First-principles data

Crystal	Space group	Method	Result
Al4PdSr	Cmcm	r2SCAN	electrons per atom (filled shells, Pd 4d) 9.3; band centre from the Fermi level (filled shells, Pd 4d) -4.27 eV; electrons per atom (filled shells, Al 3p) 2.2; band centre from the Fermi level (filled shells, Al 3p) -2.85 eV
K3Tl4I8	C2/m	r²SCAN+rVV10	electrons per atom (filled shells, K 3p) 6.0; band centre from the Fermi level (filled shells, K 3p) -13.33 eV; electrons per atom (filled shells, Tl 6s) 1.9; band centre from the Fermi level (filled shells, Tl 6s) -4.32 eV; electrons per atom (filled shells, Tl 6p) 1.0; electrons per atom (filled shells, I 5p) 5.4
TaZrO4	I41md	r2SCAN	electrons per atom (filled shells, Zr 4d) 1.8; band centre from the valence band top (filled shells, Zr 4d) -6.35 eV; electrons per atom (filled shells, Ta 5d) 2.5; band centre from the valence band top (filled shells, Ta 5d) -6.20 eV; electrons per atom (filled shells, O 2p) 4.9; band centre from the valence band top (filled shells, O 2p) -6.24 eV
PtGeTe	Pmn21	r2SCAN	electrons per atom (filled shells, Te 5s) 1.8; band centre from the Fermi level (filled shells, Te 5s) -12.14 eV; electrons per atom (filled shells, Te 5p) 4.1; band centre from the Fermi level (filled shells, Te 5p) -3.90 eV
InPt2Np2	P4/mbm	r2SCAN	electrons per atom (filled shells, In 5s) 1.1; band centre from the Fermi level (filled shells, In 5s) -5.62 eV; electrons per atom (filled shells, In 5p) 1.9; band centre from the Fermi level (filled shells, In 5p) -2.47 eV
C19H16N4O	Cc	r²SCAN+rVV10	electrons per atom (filled shells, C 2p) 2.7; band centre from the valence band top (filled shells, C 2p) -5.11 eV; electrons per atom (filled shells, H 1s) 0.6; band centre from the valence band top (filled shells, H 1s) -6.53 eV; electrons per atom (filled shells, O 2p) 4.7; band centre from the valence band top (filled shells, O 2p) -4.13 eV
LaRhAu	P21/c	r2SCAN	electrons per atom (filled shells, La 5d) 2.1; band centre from the Fermi level (filled shells, La 5d) -2.56 eV; electrons per atom (filled shells, La 4f) 0.2; band centre from the Fermi level (filled shells, La 4f) -1.93 eV; electrons per atom (filled shells, Rh 4d) 8.4; band centre from the Fermi level (filled shells, Rh 4d) -2.08 eV
Ag2PtPd3	P21/m	r2SCAN	electrons per atom (filled shells, Pd 4d) 9.3; band centre from the Fermi level (filled shells, Pd 4d) -2.25 eV; electrons per atom (filled shells, Pt 5d) 9.1; band centre from the Fermi level (filled shells, Pt 5d) -2.58 eV; electrons per atom (filled shells, Ag 4d) 9.8; band centre from the Fermi level (filled shells, Ag 4d) -4.26 eV
C18H10Br2N2O2S	C2/c	r²SCAN+rVV10	electrons per atom (filled shells, C 2p) 2.7; band centre from the valence band top (filled shells, C 2p) -4.87 eV; electrons per atom (filled shells, H 1s) 0.7; band centre from the valence band top (filled shells, H 1s) -5.83 eV; electrons per atom (filled shells, O 2p) 4.8; band centre from the valence band top (filled shells, O 2p) -3.55 eV
V4Bi6CaO20	P-1	r2SCAN	electrons per atom (filled shells, Bi 6s) 1.7; band centre from the valence band top (filled shells, Bi 6s) -7.90 eV; electrons per atom (filled shells, Bi 6p) 1.3; band centre from the valence band top (filled shells, Bi 6p) -3.55 eV; electrons per atom (filled shells, V 3d) 3.0; band centre from the valence band top (filled shells, V 3d) -3.37 eV
Ag3BaTe3	P63/m	r²SCAN+rVV10	electrons per atom (filled shells, Te 5p) 4.8; band centre from the Fermi level (filled shells, Te 5p) -2.15 eV
Mn2Te2Se	R-3m	r²SCAN+rVV10	electrons per atom (filled shells, Se 4p) 4.9; band centre from the Fermi level (filled shells, Se 4p) -3.97 eV
ZrCuCsTe2S	Cmcm	r²SCAN+rVV10	electrons per atom (filled shells, Cs 5p) 6.0; band centre from the valence band top (filled shells, Cs 5p) -9.20 eV; electrons per atom (filled shells, Cu 3d) 9.7; band centre from the valence band top (filled shells, Cu 3d) -2.67 eV; electrons per atom (filled shells, Zr 4d) 2.8; band centre from the valence band top (filled shells, Zr 4d) -3.29 eV
GaRhRu2Sc4	R-3m	r2SCAN	electrons per atom (filled shells, Sc 3d) 1.8; band centre from the Fermi level (filled shells, Sc 3d) -2.12 eV; electrons per atom (filled shells, Ru 4d) 7.5; band centre from the Fermi level (filled shells, Ru 4d) -2.03 eV; electrons per atom (filled shells, Rh 4d) 8.4; band centre from the Fermi level (filled shells, Rh 4d) -2.80 eV
Hf3Ti2Al4	C2/m	r2SCAN	electrons per atom (filled shells, Hf 5d) 3.1; band centre from the Fermi level (filled shells, Hf 5d) -1.89 eV; electrons per atom (filled shells, Ti 3d) 2.9; band centre from the Fermi level (filled shells, Ti 3d) -1.23 eV; electrons per atom (filled shells, Al 3p) 2.4; band centre from the Fermi level (filled shells, Al 3p) -2.74 eV
Ga5Cu3Sc2	Cmc21	r2SCAN	electrons per atom (filled shells, Sc 3d) 1.9; band centre from the Fermi level (filled shells, Sc 3d) -2.13 eV; electrons per atom (filled shells, Cu 3d) 9.7; band centre from the Fermi level (filled shells, Cu 3d) -3.83 eV; electrons per atom (filled shells, Ga 4s) 1.2; band centre from the Fermi level (filled shells, Ga 4s) -6.75 eV
AlAg5La6	Cmmm	r2SCAN	electrons per atom (filled shells, Al 3p) 2.2; band centre from the Fermi level (filled shells, Al 3p) -1.38 eV
TiCoRuSn	F-43m	r2SCAN	electrons per atom (filled shells, Sn 5s) 1.3; band centre from the Fermi level (filled shells, Sn 5s) -8.94 eV; electrons per atom (filled shells, Sn 5p) 3.0; band centre from the Fermi level (filled shells, Sn 5p) -4.17 eV
InIr2B2	I4/mmm	r2SCAN	electrons per atom (filled shells, B 2p) 2.3; band centre from the Fermi level (filled shells, B 2p) -6.22 eV
Cs2KZn2F7	I4/mmm	r2SCAN	electrons per atom (filled shells, Cs 5p) 5.9; band centre from the valence band top (filled shells, Cs 5p) -5.87 eV; electrons per atom (filled shells, K 3p) 6.0; band centre from the valence band top (filled shells, K 3p) -10.45 eV; electrons per atom (filled shells, Zn 3d) 10; band centre from the valence band top (filled shells, Zn 3d) -3.18 eV
Ca2PtGa6	P-3m1	r2SCAN	electrons per atom (filled shells, Pt 5d) 9.0; band centre from the Fermi level (filled shells, Pt 5d) -3.77 eV; electrons per atom (filled shells, Ga 4s) 1.2; band centre from the Fermi level (filled shells, Ga 4s) -6.37 eV; electrons per atom (filled shells, Ga 4p) 2.3; band centre from the Fermi level (filled shells, Ga 4p) -3.49 eV
Au2AgCuZr2Mg2	P-4m2	r2SCAN	electrons per atom (filled shells, Zr 4d) 3.5; band centre from the Fermi level (filled shells, Zr 4d) -2.15 eV; electrons per atom (filled shells, Cu 3d) 9.7; band centre from the Fermi level (filled shells, Cu 3d) -2.99 eV; electrons per atom (filled shells, Ag 4d) 9.8; band centre from the Fermi level (filled shells, Ag 4d) -5.34 eV
SnPu3Na3Se8	R-3m	r²SCAN+rVV10	electrons per atom (filled shells, Pu 6d) 2.0; electrons per atom (filled shells, Pu 5f) 5.2; band centre from the Fermi level (filled shells, Pu 5f) -0.97 eV; electrons per atom (filled shells, Sn 5s) 1.3; band centre from the Fermi level (filled shells, Sn 5s) -7.52 eV; electrons per atom (filled shells, Sn 5p) 1.9
Co5Si	P4/mmm	r2SCAN	electrons per atom (filled shells, Co 3d) 7.8; band centre from the Fermi level (filled shells, Co 3d) -2.84 eV; electrons per atom (filled shells, Si 3p) 3.0; band centre from the Fermi level (filled shells, Si 3p) -5.75 eV